crystal  symmetry  system  theory  remark  result
SrLaGaO4  I4mm  neutral antisite strontium on the lanthanum sublattice, 35 atoms per supercell  DFT (PBEsol)  doubtful  net μ_spin per cell 0.417 μB; maximum site-projected spin moment 0.025 μB
Ga6PAs3Sb2  P3m1  neutral arsenic vacancy defect (site 1 of 3), 36 atoms per supercell  DFT (PBE)  doubtful  net μ_spin per cell 0.351 μB; maximum site-projected spin moment 0.043 μB
Ge3Si3N8  C2  neutral Si vacancy (site 1 of 2), 28-atom cell  DFT (PBEsol)  -  net μ_spin per cell 4 μB; maximum site-projected spin moment 0.241 μB
CdZn2O3  P6_3mc  neutral zinc vacancy defect (site 2 of 2), 36 atoms per supercell  PW91  doubtful: the moment doesn't fit the electron count, so bands are partly filled on this k-mesh  net μ_spin per cell 1.694 μB; maximum site-projected spin moment 0.369 μB
CaSnF6  R-3  tin-site indium, on 1 of 4 sublattice sites  revPBE  -  net μ_spin per cell 1 μB; maximum site-projected spin moment 0.145 μB
TlAlF4  I4/mcm  aluminum-site germanium, on 1 of 4 sublattice sites  DFT-LDA  -  net μ_spin per cell 1 μB; maximum site-projected spin moment 0.292 μB
Cd4SSeTe2  Pm  sulfur-site antimony, on 1 of 4 sublattice sites  rev-vdW-DF2  doubtful  net μ_spin per cell 0.232 μB; maximum site-projected spin moment 0.036 μB
CdSiMoO6  P312  neutral molybdenum self-interstitial, 27 atoms per supercell  DFT (PBEsol)  -  net μ_spin per cell 0.000 μB; maximum site-projected spin moment 1.655 μB
Ir2Cl3Br3  Pm  chlorine-site sulfur (site 6 of 6), on 1 of 12 sublattice sites  PBE+D3(BJ)  -  net μ_spin per cell 1 μB; maximum site-projected spin moment 0.298 μB
ScInN2  R-3m  neutral indium vacancy defect, 28 atoms per supercell  revPBE  doubtful: the moment doesn't fit the electron count, so bands are partly filled on this k-mesh  net μ_spin per cell 0.535 μB; maximum site-projected spin moment 0.065 μB
MgZnO2  C2/m  neutral magnesium vacancy defect, 48 atoms per supercell  DFT-LDA  doubtful: the moment doesn't fit the electron count, so bands are partly filled on this k-mesh  net μ_spin per cell 0.697 μB; maximum site-projected spin moment 0.076 μB
CrW3C2N2  Fmm2  neutral tungsten vacancy defect (next to 4 C and 2 N), biaxial ε_∥ = -2.4%, (001) plane in the ordered lattice's basis, cell size 24 atoms  HSE06 hybrid DFT  -  net μ_spin per cell 2.274 μB; maximum site-projected spin moment 1.627 μB
MgCdZnO3  P3m1  zinc-site copper, on 1 of 4 sublattice sites  r2SCAN meta-GGA  -  net μ_spin per cell 1 μB; maximum site-projected spin moment 0.660 μB
HfSeS  P3m1  Ga substituting for Hf (site 1 of 2), 1 in 8  HSEsol  doubtful  net μ_spin per cell 0.000 μB; maximum site-projected spin moment 0.000 μB
alpha-Ge3N4  -  nitrogen-site carbon (site 3 of 4), on 1 of 16 sublattice sites  DFT (PBEsol)  doubtful: the cell isn't fully relaxed  net μ_spin per cell 0.999 μB; maximum site-projected spin moment 0.379 μB
gamma-LiV2O5  -  vanadium-site tungsten (8-fold site), on 1 of 8 sublattice sites  DFT (PBEsol)  -  net μ_spin per cell 4.999 μB; maximum site-projected spin moment 1.252 μB
NaNbO3  R3c  Hf substituting for Nb, 1 in 6  DFT (PBE)  doubtful  net μ_spin per cell 0.484 μB; maximum site-projected spin moment 0.049 μB
LiAgCl2  I4_1/amd  silver-site nickel, on 1 of 8 sublattice sites  DFT-LDA  -  net μ_spin per cell 0.999 μB; maximum site-projected spin moment 0.809 μB
SrCu2O2  I4_1/amd  oxygen-site nitrogen, 25% N doping  r2SCAN meta-GGA  -  net μ_spin per cell 1 μB; maximum site-projected spin moment 0.308 μB
EuPb3Te4  Pm-3m  tellurium-site antimony (next to 6 Pb), 12.5% Sb doping  DFT (PBE)  doubtful  net μ_spin per cell 13.09 μB
GaAlN2  P3m1  neutral Al interstitial, 36-atom cell  DFT (PBE)  -  net μ_spin per cell 1 μB; maximum site-projected spin moment 0.212 μB
TaNbV2O10  Pm  oxygen-site nitrogen (site 10 of 10), 10% N doping  DFT (PBEsol)  doubtful: the moment doesn't fit the electron count, so bands are partly filled on this k-mesh  net μ_spin per cell 0.833 μB; maximum site-projected spin moment 0.338 μB
hexagonal Na3Sb  P6_3/mmc  antimony-site tin, on 1 of 6 sublattice sites  r2SCAN meta-GGA  -  net μ_spin per cell 1 μB; maximum site-projected spin moment 0.232 μB
LiIO3  P63  neutral Li-on-I antisite, 30-atom cell  PBE+D3(BJ)  -  net μ_spin per cell 2 μB; maximum site-projected spin moment 0.224 μB
HfWTi2O8  Cmm2  neutral titanium vacancy defect (site 1 of 2), 24 atoms per supercell  DFT (PBEsol)  -  net μ_spin per cell 0.002 μB; maximum site-projected spin moment 0.000 μB
InGaPAs  R3m  neutral antisite indium on the arsenic sublattice, 28 atoms per supercell  DFT (PBE)  doubtful: the moment doesn't fit the electron count, so bands are partly filled on this k-mesh  net μ_spin per cell 0.678 μB; maximum site-projected spin moment 0.085 μB
SiC  I-4m2  silicon-site gallium, doped at 1 in 16, biaxially strained by -1.2% in the (001) plane  DFT-LDA  doubtful  net μ_spin per cell 0.000 μB; maximum site-projected spin moment 0.000 μB
Al2NP  R3m  C substituting for P, 1 in 7  DFT (PBEsol)  doubtful  net μ_spin per cell 0.261 μB; maximum site-projected spin moment 0.016 μB
Sn4S7Se  Pm  Bi substituting for Sn (site 4 of 4), 1 in 8  r2SCAN+rVV10  doubtful: the moment doesn't fit the electron count, so bands are partly filled on this k-mesh  net μ_spin per cell 0.556 μB; maximum site-projected spin moment 0.066 μB
InGaAlAs3  P3m1  Si substituting for Al, 25% Si  DFT-LDA  doubtful  net μ_spin per cell 0.000 μB; maximum site-projected spin moment 0.000 μB
Al3PAs2  I-4m2  neutral P vacancy, 30-atom cell  DFT (PBE)  -  net μ_spin per cell 1 μB; maximum site-projected spin moment 0.034 μB
K2PdCl4  P4/mmm  Sr substituting for K, under +0.75% of biaxial strain in the (001) plane, 1 in 8  LAK  doubtful  net μ_spin per cell 1 μB